{"compound": "CuBi2O6", "space_group": "C2", "method": "DFT-r2SCAN", "net moment [μB/atom]": 0.13}
{"compound": "CrAu3", "space_group": "P63/mmc", "system": "spins up-up-down-down", "method": "BLYP", "net moment [μB/atom]": 0.00}
{"compound": "Rb2MgMnF6", "space_group": "#123", "system": "+1% (001) biaxial strain", "method": "DFT-r2SCAN", "remark": "not the ground state", "net moment [μB/atom]": 0.50}
{"compound": "Bi2RuFeO6", "space_group": "#123", "system": "external pressure of 20 GPa", "method": "r²SCAN+rVV10", "remark": "doubtful: the run may have ended in a false, metastable or unconverged electronic or spin state", "net moment [μB/atom]": 0.11}
{"compound": "UNiBi2", "space_group": "P4/nmm", "method": "DFT-PBEsol", "remark": "not the ground state", "net moment [μB/atom]": 0.45}
{"compound": "Ir3Fe3Pd", "space_group": "#63", "system": "external pressure of 9 GPa", "method": "DFT-PBEsol", "net moment [μB/atom]": 0.00}
{"compound": "MnRh2Sb", "space_group": "#139", "method": "optB86b-vdW+SOC", "net moment [μB/atom]": 1.04}
{"compound": "Rh3Co5", "space_group": "#119", "method": "DFT-PBEsol", "net moment [μB/atom]": 1.13}
{"compound": "Sr2HfMoO6", "space_group": "#225", "system": "keeping the Ba2HfMoO6 lattice", "method": "r²SCAN+rVV10", "remark": "doubtful: the cells may be in different spin or electronic states, so their differences needn't come from the stated change", "net moment [μB/atom]": 0.20}
{"compound": "DyAuPd4", "space_group": "#216", "method": "DFT-PBEsol", "net moment [μB/atom]": 0.83}
{"compound": "Mn5Ga6", "space_group": "#71", "method": "TASK", "net moment [μB/atom]": 1.48}
{"compound": "layered perovskite potassium tetrafluoronickelate", "method": "DFT-PBEsol", "remark": "not the ground state", "net moment [μB/atom]": 0.29}
{"compound": "V4Mo3Fe", "space_group": "#123", "method": "DFT-PBEsol", "net moment [μB/atom]": 0.06}
{"compound": "Ti4FeCo3", "space_group": "P4/mmm", "method": "DFT-r2SCAN", "remark": "doubtful", "net moment [μB/atom]": 0.33}
{"compound": "CsTlMnCl4Br2", "space_group": "#119", "method": "PBEsol+SOC", "net moment [μB/atom]": 0.33}
{"compound": "ScVTa2O8", "space_group": "#3", "system": "+3% (001) biaxial strain", "method": "DFT-PBEsol", "net moment [μB/atom]": 0.17}
{"compound": "Co4Ag3Al", "space_group": "#8", "system": "FM ordering", "method": "optB88-vdW", "net moment [μB/atom]": 0.72}
{"compound": "FeCuSbAsO6", "space_group": "#146", "method": "r²SCAN-L", "net moment [μB/atom]": 0.30}
{"compound": "MnRh2In", "space_group": "P4/mmm", "method": "DFT-PBEsol", "net moment [μB/atom]": 1.07}
{"compound": "nickel monoxide", "space_group": "#166", "system": "+1.5% [1-100] uniaxial strain", "method": "RS-DDH", "net moment [μB/atom]": 0.00}
{"compound": "SmHO2", "space_group": "#11", "method": "N12", "net moment [μB/atom]": 1.25}
{"compound": "TaWV2S8", "space_group": "#156", "method": "DFT-r2SCAN", "net moment [μB/atom]": 0.21}
{"compound": "CoNi5Ir", "space_group": "I4mm", "method": "DFT-PBEsol", "net moment [μB/atom]": 0.63}
{"compound": "MoAgCl6", "space_group": "#148", "method": "AM05", "net moment [μB/atom]": 0.12}
{"compound": "KVSe2O8", "space_group": "#12", "system": "keeping the KVS2O8 lattice", "method": "sX-LDA", "net moment [μB/atom]": 0.17}
{"compound": "cobalt", "space_group": "#213", "system": "-1.5% (110) biaxial strain", "method": "DFT-HSE06", "net moment [μB/atom]": 1.90, "measured": "unstrained Co (P63/mmc): saturation moment per atom = 1.7 μB (0 K)"}
{"compound": "Fe2Sb3", "space_group": "#167", "system": "-0.75% (0001) biaxial strain", "method": "DFT-PBEsol", "net moment [μB/atom]": 0.18}
{"compound": "UCuBi2", "space_group": "P4/nmm", "method": "PBEsol+SOC", "remark": "not the ground state", "net moment [μB/atom]": 0.49}
{"compound": "chromium monoxide", "space_group": "#131", "system": "-1.6% (001) biaxial strain", "method": "SCAN0", "net moment [μB/atom]": 0.00}
{"compound": "ScHfIrCo", "space_group": "#216", "system": "+2% (110) biaxial strain", "method": "DFT-HSE06", "net moment [μB/atom]": 0.26}
{"compound": "NiGeO3", "space_group": "#155", "method": "LMBJ", "net moment [μB/atom]": 0.40}
{"compound": "DyNb2Al4", "space_group": "#139", "method": "MVS", "net moment [μB/atom]": 0.71}